CrTi5(1 0 0) slab [Cmmm, no. 65], t_film = 4.5 Å | r²SCAN | calculated electronic band gap: 0.00 eV
Zr3Nb2Ge3 [P63/mcm] | r²SCAN+SOC | density of states within about 0.4 eV of the Fermi energy: 0.548 states/eV per atom
GaNi2Mg(1 1 0) slab [P4/mmm, no. 123], t_film = 8.3 Å | r²SCAN (remark: doubtful) | density of states within about 0.2 eV of the Fermi energy: 0.462 states/eV per atom
Cu4Nb5Si4 [I4/m, no. 87], point defect Pb_Si, 1 of 12 replaced | GGA-PBEsol (remark: doubtful: two programs disagree under PBEsol) | ΔE_sub: 3.42 eV
Ti5Se3S [Cm, no. 8] | TM (remark: doubtful: it includes the strain energy of another functional's geometry) | formation energy referenced to the I4/m phases of Ti5Se4 and Ti5S4: 2.049 meV atom⁻¹
NiHf2P(0 1 0) slab [P2_1/m, no. 11], t_film = 5.3 Å | MACE-MPA-0 (machine-learned potential) | E_surf: 1.96 J/m^2
Zn5Cu4Ta [P4/mmm, no. 123] | r²SCAN+SOC | density of states within about 0.4 eV of the Fermi energy: 0.284 states/eV per atom
CoNbGe(1 0 0) slab [Pnma, no. 62], t_film = 9.4 Å | DFT-LDA (remark: doubtful: it includes the strain energy of another functional's geometry) | E_surf: 3.00 J/m^2
InPd(0 0 1) slab [P2_13, no. 198], t_film = 5.2 Å | GGA-PBEsol | vacuum work function: 4.49 eV
InGa4AsSb4 [Cm], neutral Cu interstitial, 30-atom cell | r²SCAN | maximum host-atom displacement Δr_max: 0.071 Å
InAu5(1 1 0) slab [P2/m, no. 10], t_film = 5.7 Å | r²SCAN (remark: doubtful: the cells may differ in a second way, such as a distortion that only some of them made, so their differences needn't come from the stated change) | average distance from each atom to its closest neighbor: 2.698 Å | geometric slab thickness excluding atomic radii: 4.170 Å | separation of the closest pair of atoms: 2.691 Å
Sc6PTe3Se2 [C2/m, no. 12], point defect Y_Sc (site 2 of 2), 1 of 18 replaced | HSE | ΔE_sub: -0.31 eV